Simulation summary

At the r2SCAN+rVV10 level, GdAsTe (Pnma, #62) shows an electron density-of-states effective mass of 0.36 m_0, a N_C (300 K) of 5.4e+18 per cm³, an energy separation to the next conduction band of the same spin of 0.00 eV, a valence-band hole effective mass of 0.40 m_0, a m_h* (DOS) of 1.2 m_0 and a valence band effective density of states N_v at 300 K of 3.4e+19 per cm³.

According to r2SCAN, pyrochlore Dy₂Sn₂O₇ has an electron density-of-states effective mass of 0.35 m_0, a N_C (300 K) of 5.3e+18 per cm³, an energy offset of the second conduction band from the first of 1.68 eV, a valence-band hole effective mass of 1.9 m_0, a m_h* (DOS) of 4.4 m_0 and a valence band effective density of states N_v at 300 K of 2.4e+20 per cm³.